DFT results

We ran vdW-DF2 on SrFe2Se6 (space group P-31m) (at 1 GPa) (remark: doubtful: the cells may differ in a second way, such as a distortion that only some of them made, so their differences needn't come from the stated change) and found that its DOS near EF (about ±0.2 eV) is 0.715 states/eV per atom, its spin polarisation near the Fermi level is -50.71 % and its maximum local spin moment is 1.648 μ_B.

When NbSrF6 (space group #225) is calculated with DFT-PBEsol, the atomic volume is 20.9 Å³ per atom.

When Pt2Ni3Al5 (space group C2/m) (-1.5% biaxial strain in the (001) plane) is calculated with PET-OMAD-S (machine-learned potential), the energy relative to the unstrained structure is 5.529 meV/atom and the mean biaxial stress (tension positive) is -4.710 GPa.

When Sn3Si6C (space group #44) (+1% biaxial strain in the (001) plane) is calculated with DFT-r2SCAN, the atomic volume is 22.0 Å³ per atom.

When TiVFeCo (space group F-43m) is calculated with TASK (remark: doubtful), the DOS near EF (about ±0.2 eV) is 0.819 states/eV per atom, the mean Fermi velocity ⟨vF⟩ is 3.295 10⁵ m/s, the spin polarisation near the Fermi level is -21.99 % and the maximum local spin moment is 2.504 μ_B.

We ran r²SCAN+rVV10 on MnTiTe4 (space group #12) (at 2 GPa) and found that its a-axis length is 14.02 angstrom, its lattice constant b is 3.811 angstrom, its lattice constant c is 6.530 angstrom, its density is 6.581 g/cm3, its average nearest-neighbor distance is 2.715 angstrom and its minimum first-shell distance around Ti is 2.734 angstrom.

We ran rSCAN on BaSiCl6 (space group Fm-3m) and found that its computed energy band gap is 3.49 eV.

When TiLaNO2 (space group #24) (+3% biaxial strain in the (001) plane) is calculated with DFT-PBEsol, the energy relative to the unstrained structure is 25.11 meV/atom and the mean biaxial stress (tension positive) is 10.82 GPa.